DFT results

Ti5Si4 (100) [P41212] on a NaHoS2 (0001) [R-3m] substrate by r2SCAN+rVV10 (remark: this method failed a lab check: work of separation) → work of separation 0.804 J/m^2
Pnma MoO3(100) on P-4m2 InGaSb2(100) [zincblende (110)] by r2SCAN+rVV10 → work of separation 0.361 J/m^2, smallest cross-interface atomic separation 1.85 Å, potential step due to the interface dipole 2.40 eV
CsHgF3 (100) [Pm-3m] on a Ge (100) [Fd-3m] substrate by r2SCAN+rVV10 → work of separation 1.83 J/m^2, smallest cross-interface atomic separation 1.77 Å, potential step due to the interface dipole -0.129 eV
LaOS (110) [Cmce] on a Ge4As2Te7 (0001) [R-3m] substrate by r2SCAN+rVV10 → work of separation 0.398 J/m^2, smallest cross-interface atomic separation 3.12 Å, potential step due to the interface dipole -0.710 eV